First-principles data

| Formula | Symmetry | Case | Method | Remark | Result |
|---|---|---|---|---|---|
| Pca2_1 HfO2:Y with 6.25% Y on the cation sublattice and 1.56% compensating plus 1.56% uncompensated V_O on the O sublattice | - | fully relaxed Hf30Y2O62 supercell, one special quasi-random structure | r²SCAN+rVV10 | - | effective coordination number of Y 6.3; d_mean(Y), bond length 2.251 angstrom; effective coordination number of Hf 6.6; d_mean(Hf), bond length 2.128 angstrom; effective coordination number of O 3.4; d_mean(O), bond length 2.132 angstrom |
| cleavage of the TeCl–O bond in gas-phase TeOCl | - | - | PBE0-D3(BJ)//ωB97X-D3(BJ) | not checked against measurements | bond strength (BDE, 0 K) 3.56 eV |
| bare Ru(0001) | - | gain peak (mostly the antisymmetric C-H stretch of CH3 bonded to C) in the infrared difference spectrum (after less before, reacting groups only, field normal to the surface, 20 cm-1 line width) of the step EtSH → SEt* + H* (EtSH dissociates at a bond to H), 1.0 nm² cell | r²SCAN+rVV10 | such values missed their lab check in r2SCAN+rVV10; the product may have lower forms | ν̃_harm 3094 cm^-1 |
| TlLu3C | Pm-3m, No. 221 | r²SCAN geometry | r2SCAN | its Fermi surface is small, so slight doping could change this greatly | ρλ at constant λ 208 ×10⁻¹⁶ Ω m² |
| gaseous RhF2(NH2)⁺ | - | quartet, cation of: amidodifluororhodium | ωB97X-D3(BJ) | a ground state's spin is unsure | zero-point energy 0.792 eV; lowest normal-mode frequency (harmonic) 163 cm^-1; highest harmonic vibrational frequency 3566 cm^-1 |
| P replacing Ti at the (131) twin boundary in C54-phase TiSi2 | - | occupying the Ti site 0.4 Å away from the GB plane, solute areal density 1/(0.73 nm²), shortest axis a, longest axis c | r2SCAN | not checked against measurements | E_seg vs. substitutional solute in bulk TiSi2 (E_seg < 0: segregation favored) -0.10 eV |
| IrO(chd)* → IrO* + chd* on the Ir(111) surface | - | chd: 1,3-cyclohexadiene | r²SCAN+rVV10//rev-vdW-DF2 | the same calculation in rev-vdW-DF2 missed its lab check | reaction barrier measured from the adsorbed reactant 1.60 eV |
| Si2N2O | Cmc2_1, No. 36 | O-site F, charge +1, atom: O with 2 Si at 1.62 Å, 3.3 Å from the defect | HSE06 ΔSCF on r²SCAN geometries | such values missed their lab check | ΔBE(O 1s) vs. defect-free bulk 0.68 eV |